{"compound": "ZnInGaO4", "space_group": "R3m", "system": "sodium incorporated on the indium sublattice, ordered host, 1×10²⁰ defects per cm³ in charge state -2, excluding free-carrier scattering", "method": "r²SCAN + T-matrix and Boltzmann transport", "remark": "this method missed its lab check on dopants that give free carriers; the change in the bonds probably reaches beyond the atoms calculated; the real, disordered material conducts heat much less well", "mode-averaged phonon scattering rate at 0.5 THz due solely to defect-induced mass disorder [ns⁻¹]": 0.0095, "mode-averaged phonon scattering rate at 1 THz due solely to defect-induced mass disorder [ns⁻¹]": 0.14, "mode-averaged phonon scattering rate at 1.5 THz due solely to defect-induced mass disorder [ns⁻¹]": 0.69, "mode-averaged phonon scattering rate at 2 THz due solely to defect-induced mass disorder [ns⁻¹]": 1.5, "mode-averaged phonon scattering rate at 3 THz due solely to defect-induced mass disorder [ns⁻¹]": 12, "mode-averaged phonon scattering rate at 4 THz due solely to defect-induced mass disorder [ns⁻¹]": 27}
{"compound": "dehydrated amorphous SiO2 surface exposing strained silicon atoms and bearing 1.4 free OH groups per square nanometer", "system": "C atom (bonded to 3 H and N; C-N 1.50 Å) of intact adsorbed Hf(NEtMe)4, adsorbate coverage of 0.69 per nm²", "method": "PBEsol ΔSCF on r²SCAN+rVV10 geometries", "remark": "its lab check passed, but had no case like this; one small patch, and a learned potential made the glass; the surface is metastable, as it has a lower form; at best metastable, as a reacted form is lower", "carbon 1s ionisation energy referred to the adsorbate-free surface's vacuum level after calibration against a single measured line [eV]": 291.53}
{"compound": "amorphous HfO2 with 6.7 OH per nm²", "system": "Cl atom (bonded to 3 F, and to O of the surface) of intact adsorbed ClF3, coverage 0.84 per nm²", "method": "r²SCAN ΔSCF on r²SCAN+rVV10 geometries", "remark": "not checked against measurements; one small patch, and a learned potential made the glass; at best metastable, as a reacted form is lower; less sure, as electrons probably drifted into a level that the hole pulls down", "Cl 2p3/2 binding energy shift relative to Cl bonded to 3 F in gas-phase ClF3 [eV]": -4.70, "Cl 2p3/2 final-state shift (screening part only) vs. Cl bonded to 3 F in ClF3(g) [eV]": -2.69}